Simulation summary

RPBE run on fcc Rh Σ7 (321)[-111] symmetrical tilt boundary containing H, solute concentration at the boundary of 1 atom/0.81 nm² (remark: the same calculation in r2SCAN missed its lab check) finished: E_seg,min (from a bulk Rh interstitial site, negative if bound) = -0.22 eV